Calculated properties

HSE06 on r²SCAN geometries run on low-density a-InGaZnO4 (ρ = 5.24 g/cm³), Ga atom (bonded to 4 O at 1.82 to 1.88 Å) (the lower in coupling of 2 such), defect-free, melt-quenched sample 3 (remark: such values missed their lab check; a learned potential made the glass) finished: quadrupole coupling C_Q of ⁷¹Ga = 14.9 MHz
r²SCAN run on non-crystalline In–Ga–Zn oxide with [In]:[Ga]:[Zn] = 2:2:1, Ga atom (bonded to 4 O; 3.03 Å from the defect) at interstitial H (charge -1; as a hydroxyl; nearest metals In at 2.6 Å, In at 2.8 Å, In at 2.9 Å, Ga at 3.0 Å and In at 3.1 Å) (remark: such values missed their lab check; a learned potential made the glass; the structure isn't a minimum in HSE06; metals trap two of the electrons, and in HSE06 such forms are almost never as stable as charge +1; includes a lasting rearrangement of the glass) finished: quadrupole coupling C_Q of ⁷¹Ga = 12.1 MHz, field-gradient asymmetry η = 0.47
r²SCAN run on non-crystalline In–Ga–Zn oxide with [In]:[Ga]:[Zn] = 4:2:3, Ga atom (bonded to 5 O; 2.77 Å from the defect) at interstitial H (charge +1; as a hydroxyl; nearest metals Zn at 2.5 Å, Zn at 2.5 Å, In at 2.5 Å, Ga at 2.8 Å and Ga at 2.8 Å) (remark: such values missed their lab check; a learned potential made the glass) finished: quadrupole coupling C_Q of ⁷¹Ga = -13.7 MHz, field-gradient asymmetry η = 0.27
HSE06 on r²SCAN geometries run on amorphous In-Ga oxide (In:Ga = 1:1), Ga atom (bonded to 4 O; 3.57 Å from the defect) at an O vacancy (charge +2; the missing O was bonded to 2 In and 1 Ga; nearest metals In at 2.1 Å, In at 2.7 Å, Ga at 3.0 Å, Ga at 3.1 Å and Ga at 3.2 Å) (remark: such values missed their lab check; a learned potential made the glass; includes a lasting rearrangement of the glass) finished: quadrupole coupling C_Q of ⁷¹Ga = -17.3 MHz
HSE06 on r²SCAN geometries run on non-crystalline In–Ga–Zn oxide with [In]:[Ga]:[Zn] = 1:3:2, Ga atom (bonded to 5 O at 1.83 to 2.06 Å), defect-free, melt-quenched sample 5 (remark: such values missed their lab check; a learned potential made the glass; the sign means little, as η is near 1) finished: quadrupole coupling C_Q of ⁷¹Ga = 9.4 MHz
LAK on r²SCAN geometries run on In-Ga-O in the amorphous phase (In:Ga at. ratio 1:5), Ga atom (bonded to 4 O; 3.79 Å from the defect) at an O vacancy (charge 0; the missing O was bonded to 3 Ga; nearest metals Ga at 1.5 Å, Ga at 1.8 Å, Ga at 2.1 Å, Ga at 3.2 Å and Ga at 3.5 Å) (remark: such values missed their lab check; a learned potential made the glass; the sign means little, as η is near 1) finished: quadrupole coupling C_Q of ⁷¹Ga = 7.5 MHz
LAK on r²SCAN geometries run on Ga-Zn-O in the amorphous phase (Ga:Zn at. ratio 5:1), Ga atom (with a share of the trapped electrons; neighbours O at 1.90, 1.92 and 1.93 Å; nearest metal Ga at 2.45 Å; 1.87 Å from the defect) at an O vacancy (charge 0; the missing O was bonded to 3 Ga; nearest metals Ga at 1.5 Å, Ga at 1.9 Å, Ga at 2.5 Å, Ga at 3.1 Å and Ga at 3.5 Å) (remark: such values missed their lab check; a learned potential made the glass) finished: quadrupole coupling C_Q of ⁷¹Ga = -29.2 MHz, field-gradient asymmetry η = 0.77
r²SCAN run on amorphous Ga2O3, Ga atom (bonded to 4 O; 3.87 Å from the defect) at an O vacancy (charge 0; the missing O was bonded to 4 Ga; nearest metals Ga at 1.5 Å, Ga at 1.8 Å, Ga at 2.3 Å, Ga at 2.3 Å and Ga at 3.4 Å) (remark: such values missed their lab check; a learned potential made the glass) finished: quadrupole coupling C_Q of ⁷¹Ga = 13.7 MHz, field-gradient asymmetry η = 0.66
LAK on r²SCAN geometries run on non-crystalline In–Ga–Zn oxide with [In]:[Ga]:[Zn] = 2:1:1, Ga atom (bonded to 4 O and 1 H; to 4 O without the defect; 1.71 Å from the defect) at an O vacancy holding one H (charge -1; as H on metal; the missing O was bonded to 2 Ga and 1 Zn; nearest metals Ga at 1.7 Å, Ga at 1.9 Å, Zn at 2.4 Å, Ga at 2.6 Å and Ga at 3.7 Å) (remark: such values missed their lab check; a learned potential made the glass; the structure isn't a minimum in HSE06; metals trap two of the electrons, and in HSE06 such forms are almost never as stable as charge +1) finished: quadrupole coupling C_Q of ⁷¹Ga = -11.1 MHz
r²SCAN run on non-crystalline In–Ga–Zn oxide with [In]:[Ga]:[Zn] = 2:1:2, Ga atom (bonded to 5 O; 2.40 Å from the defect) at an O vacancy holding two H (charge +2; as one H on metal and a hydroxyl; the missing O was bonded to 2 In, 1 Ga and 1 Zn; nearest metals Zn at 1.9 Å, In at 2.2 Å, Ga at 2.4 Å, In at 2.6 Å and Zn at 3.2 Å) (remark: such values missed their lab check; a learned potential made the glass; the sign means little, as η is near 1) finished: quadrupole coupling C_Q of ⁷¹Ga = 22.3 MHz, field-gradient asymmetry η = 0.98
LAK on r²SCAN geometries run on non-crystalline In–Ga–Zn oxide with [In]:[Ga]:[Zn] = 1:2:1, Ga atom (bonded to 4 O at 1.83 to 1.88 Å) (the higher in coupling of 2 such), defect-free, melt-quenched sample 4 (remark: such values missed their lab check; a learned potential made the glass) finished: quadrupole coupling C_Q of ⁷¹Ga = 14.7 MHz
r²SCAN with semicore states run on non-crystalline In–Ga–Zn oxide with [In]:[Ga]:[Zn] = 1:1:2, Ga atom (bonded to 5 O at 1.88 to 2.15 Å), defect-free, melt-quenched sample 3 (remark: such values missed their lab check; a learned potential made the glass) finished: quadrupole coupling C_Q of ⁷¹Ga = -29.2 MHz
r²SCAN run on amorphous Ga-Zn oxide (Ga:Zn = 1:2), Ga atom (bonded to 4 O; 3.73 Å from the defect) at an O vacancy holding one H (charge +1; as H on metal; the missing O was bonded to 2 Ga and 1 Zn; nearest metals Ga at 1.8 Å, Zn at 1.9 Å, Zn at 2.5 Å, Ga at 3.2 Å and Zn at 3.6 Å) (remark: such values missed their lab check; a learned potential made the glass; includes a lasting rearrangement of the glass) finished: quadrupole coupling C_Q of ⁷¹Ga = 11.4 MHz, field-gradient asymmetry η = 0.24
r²SCAN run on non-crystalline In–Ga–Zn oxide with [In]:[Ga]:[Zn] = 1:3:6, Ga atom (bonded to 4 O; 3.20 Å from the defect) at interstitial H (charge -1; as a hydroxyl; nearest metals Ga at 2.4 Å, Zn at 2.5 Å, Zn at 2.6 Å, Zn at 2.7 Å and Ga at 2.9 Å) (remark: such values missed their lab check; a learned potential made the glass; metals trap two of the electrons, and in HSE06 such forms are almost never as stable as charge +1; includes a lasting rearrangement of the glass) finished: quadrupole coupling C_Q of ⁷¹Ga = -14.9 MHz, field-gradient asymmetry η = 0.30
LAK on r²SCAN geometries run on non-crystalline In–Ga–Zn oxide with [In]:[Ga]:[Zn] = 3:2:1, Ga atom (bonded to 5 O; 2.80 Å from the defect) at interstitial H (charge -1; as a hydroxyl; nearest metals Zn at 2.3 Å, Ga at 2.5 Å, In at 2.7 Å, In at 2.7 Å and In at 2.7 Å) (remark: such values missed their lab check; a learned potential made the glass; it may ionize in a larger cell; metals trap two of the electrons, and in HSE06 such forms are almost never as stable as charge +1; includes a lasting rearrangement of the glass) finished: quadrupole coupling C_Q of ⁷¹Ga = 16.4 MHz
HSE06 on r²SCAN geometries run on non-crystalline In–Ga–Zn oxide with [In]:[Ga]:[Zn] = 3:1:2, Ga atom (bonded to 4 O; 3.91 Å from the defect) at an O vacancy holding one H (charge +1; as H on metal; the missing O was bonded to 1 In, 1 Ga and 2 Zn; nearest metals Ga at 1.7 Å, In at 2.2 Å, Zn at 2.9 Å, Zn at 3.0 Å and Zn at 3.0 Å) (remark: such values missed their lab check; a learned potential made the glass; includes a lasting rearrangement of the glass) finished: quadrupole coupling C_Q of ⁷¹Ga = 16.5 MHz